Calculated properties

With OFR2, we obtain for a neutral Pt-on-Mg antisite in MgPt2In [I4/mmm] (32-atom cell, from the pure elements) (remark: doubtful: it includes the strain energy of another functional's geometry) a formation energy E_f of 0.95 eV.
Calculations on a (010) slab of monoclinic VAu [P21/m] (thickness t = 5.5 Å) with PBEsol+DMFT yield a maximum long-time d-shell magnetic moment in the paramagnetic phase of 0.621 Bohr magnetons, a maximum equal-time d-shell moment of 2.041 Bohr magnetons and an effective mass enhancement of 1.427.
Calculations on a (001) slab of tetragonal V2RhPd2 [I4/mmm] (thickness t = 9.4 Å) with vdW-DF3-opt1 yield a workfunction of 4.65 eV.
Calculations on rhombohedral KBiSTe [R3m] with LDA (remark: doubtful) yield a harmonic mean of the directional hole effective masses of 2.115 m_0.
With LDA, we obtain for the point defect Y_Zr in rhombohedral Zr2PdAl3 [R-3m] (1/8 substitution) an energy of substitution of 0.21 eV.
With r²SCAN, we obtain for a sheet of Sn2HfF8 an E_vac − E_CBM of 1.46 eV.
Calculations on monoclinic CsCuAs [C2/m] with r²SCAN yield a min. internuclear distance of 2.317 Å.
With PBEsol, we obtain for Mn substituting for Fe in FeIrPt6 [C2/m] (1 in 4) a density of states within about 0.4 eV of the Fermi energy of 0.975 states/eV per atom, an electron spin polarization in an energy window around EF of 12.26 %, a M_tot per cell of 17.33 Bohr magnetons and a largest local spin magnetic moment μ_spin of 3.423 Bohr magnetons.
Calculations on the point defect As_O (5-fold site) in paraelectric barium aluminate (1/24 substitution) with r²SCAN yield an energy of substitution of 7.29 eV.
Calculations on a (101) slab of tetragonal Mn8Co [I4/mmm] (thickness t = 9.4 Å) with PBEsol (remark: doubtful: the cells may be in different spin or electronic states, so their differences needn't come from the stated change) yield a density of states within about 0.2 eV of the Fermi energy of 1.374 states/eV per atom.
With PBEsol+DMFT, we obtain for a (11-20) slab of trigonal NaMgCuF6 [P312] (thickness t = 7.7 Å) a maximum long-time d-shell magnetic moment in the paramagnetic phase of 1.805 Bohr magnetons and a maximum equal-time d-shell moment of 1.851 Bohr magnetons.
With OFR2, we obtain for orthorhombic Ba4ZnCuH12 [Cmmm] (remark: doubtful: it includes the strain energy of another functional's geometry) a formation energy from the elements of -0.41 eV per atom.